When Pt2NiCu3 in C2/m, #12 is calculated with PET-OMat-S (machine-learned potential), the bulk modulus is 181 GPa. We ran PET-OMat-S (machine-learned potential) on Ca8Zn6AlCd in Cmmm, #65 and found that its bulk modulus is 31 GPa.